DFT results

the aqueous equilibrium [Ca(H2O)9]²⁺ + C6H4O2²⁻ ⇌ [Ca(C6H4O2)(H2O)6] + 3 H2O, ligand, in any protonation state: catecholate | PBE0-D3(BJ)/SMD//B3LYP-D4 with no outer waters (remark: the same calculation in ωB97M-V/SMD missed its lab check; the method's mean absolute error on like measurements is 8.8 log units) | log₁₀ K_bind (25 °C): 18.9
C6H8N3O2⁻ binding to [Al(H2O)6]³⁺ in water to give [Al(C6H8N3O2)(H2O)3]²⁺ with release of 3 H2O, ligand, in any protonation state: L-histidinate | r2SCAN-D4/SMD//B3LYP-D4 with 12 explicit outer waters (remark: the same calculation in ωB97M-V/SMD missed its lab check; the method's mean absolute error on like measurements is 1.9 log units) | log₁₀ K_bind (25 °C): 7.6
ligand exchange reaction [Al(H2O)6]³⁺ + C2H4NO2⁻ → [Al(C2H5NO2)(OH)(H2O)4]²⁺ + H2O in water, ligand, in any protonation state: glycinate | PBE0-D3(BJ)/SMD//B3LYP-D4 with no outer waters (remark: the same calculation in ωB97M-V/SMD missed its lab check; the method's mean absolute error on like measurements is 8.8 log units) | log₁₀ K_bind (25 °C): 19.9
aqueous complex formation ([Pb(H2O)6]^2+ + C2H3O2^- = [Pb(C2H3O2)(H2O)3]^+ + 3 H2O), ligand, in any protonation state: acetate | r2SCAN-D4/SMD//B3LYP-D4 with no outer waters (remark: the same calculation in ωB97M-V/SMD missed its lab check; the method's mean absolute error on like measurements is 8.8 log units) | log₁₀ K_bind (25 °C): 9.8
ligand substitution in water (C6H4O2²⁻ + [La(H2O)9]³⁺ ⇌ [La(C6H4O2)(H2O)7]⁺ + 2 H2O), ligand, in any protonation state: catecholate | LC-ωPBE-D3(BJ)/SMD//B3LYP-D4 with no outer waters (remark: the same calculation in ωB97M-V/SMD missed its lab check; the method's mean absolute error on like measurements is 8.8 log units) | log₁₀ K_bind (25 °C): 20.5
the aqueous equilibrium [Fe(NH3)(H2O)5]³⁺ + NH3 ⇌ [Fe(NH3)2(H2O)4]³⁺ + H2O | ωB97M-V/SMD//B3LYP-D4 with no outer waters (remark: this method missed its lab check; the method's mean absolute error on like measurements is 8.1 log units) | log₁₀ K_bind (25 °C): 5.7 | ΔG°_rxn(25 °C): -32.5 kJ mol⁻¹
reaction [Sn(H2O)5]²⁺ + C6H4O2²⁻ ⇌ [Sn(C6H4O2)(H2O)2] + 3 H2O in aqueous solution, ligand, in any protonation state: catecholate | ωB97M-V/SMD//B3LYP-D4 with 12 explicit outer waters (remark: this method missed its lab check; the method's mean absolute error on like measurements is 1.8 log units) | log₁₀ K_bind (25 °C): 19.5 | ΔG°_rxn(25 °C): -111.1 kJ mol⁻¹
the aqueous equilibrium [Ba(H2O)9]²⁺ + C2H6O7P2²⁻ ⇌ [Ba(C2H6O7P2)(H2O)6] + 3 H2O, ligand, in any protonation state: 1-hydroxyethane-1,1-diphosphonate | PBE0-D3(BJ)/SMD//B3LYP-D4 with 12 explicit outer waters (remark: the same calculation in ωB97M-V/SMD missed its lab check; the method's mean absolute error on like measurements is 2.2 log units) | log₁₀ K_bind (25 °C): 1.9
the aqueous equilibrium [Pb(H2O)6]²⁺ + C6H4O2²⁻ ⇌ [Pb(C6H4O2)(H2O)2] + 4 H2O, ligand, in any protonation state: catecholate | ωB97M-V/SMD//B3LYP-D4 with 12 explicit outer waters (remark: this method missed its lab check; the method's mean absolute error on like measurements is 1.8 log units) | log₁₀ K_bind (25 °C): 15.9 | ΔG°_rxn(25 °C): -90.9 kJ mol⁻¹
the aqueous equilibrium [In(C2H7NO)(H2O)4]³⁺ + C2H7NO ⇌ [In(C2H7NO)2(H2O)2]³⁺ + 2 H2O, ligand, in any protonation state: ethanolamine | r2SCAN-D4/SMD//B3LYP-D4 with no outer waters (remark: the same calculation in ωB97M-V/SMD missed its lab check; the method's mean absolute error on like measurements is 8.8 log units) | log₁₀ K_bind (25 °C): 7.8
NH3 binding to [Ga(NH3)4(H2O)2]³⁺ in water (giving [Ga(NH3)5(H2O)]³⁺ + H2O) | r2SCAN-D4/SMD//B3LYP-D4 with no outer waters (remark: the same calculation in ωB97M-V/SMD missed its lab check; the method's mean absolute error on like measurements is 8.8 log units) | log₁₀ K_bind (25 °C): 5.4
NH3 binding to [Ir(NH3)2(H2O)4]³⁺ in water (giving [Ir(NH3)3(H2O)3]³⁺ + H2O) | r2SCAN-D4/SMD//B3LYP-D4 with no outer waters (remark: the same calculation in ωB97M-V/SMD missed its lab check; the method's mean absolute error on like measurements is 8.8 log units) | log₁₀ K_bind (25 °C): 14.4
the aqueous equilibrium [Co(H2PO4)(H2O)5]⁺ + H2PO4⁻ ⇌ [Co(H2PO4)2(H2O)4] + H2O, ligand, in any protonation state: phosphate | LC-ωPBE-D3(BJ)/SMD//B3LYP-D4 with no outer waters (remark: the same calculation in ωB97M-V/SMD missed its lab check; the method's mean absolute error on like measurements is 8.8 log units) | log₁₀ K_bind (25 °C): 7.8
aqueous equilibrium [Cu(SO4)(H2O)3]⁻ + SO4²⁻ ⇌ [Cu(SO4)2]³⁻ + 3 H2O, ligand, in any protonation state: sulfate | r2SCAN-D4/SMD//B3LYP-D4 with no outer waters (remark: the same calculation in ωB97M-V/SMD missed its lab check; the method's mean absolute error on like measurements is 8.8 log units) | log₁₀ K_bind (25 °C): 5.0
C5H7O2⁻ binding to [In(H2O)6]³⁺ in water to give [In(C5H7O2)(H2O)4]²⁺ with release of 2 H2O, ligand, in any protonation state: acetylacetonate | DLPNO-CCSD(T)/CBS//B3LYP-D4 plus ωB97M-V/SMD solvation with no outer waters (remark: the same calculation in ωB97M-V/SMD missed its lab check; the method's mean absolute error on like measurements is 9.5 log units; a structure keeps a stray imaginary mode) | log₁₀ K_bind (25 °C): 21.4
complex formation equilibrium C3H4N2 + [Zn(H2O)6]²⁺ ⇌ [Zn(C3H4N2)(H2O)5]²⁺ + H2O in aqueous medium, ligand, in any protonation state: pyrazole | PBE0-D3(BJ)/SMD//B3LYP-D4 with 12 explicit outer waters (remark: the same calculation in ωB97M-V/SMD missed its lab check; the method's mean absolute error on like measurements is 2.2 log units) | log₁₀ K_bind (25 °C): 3.0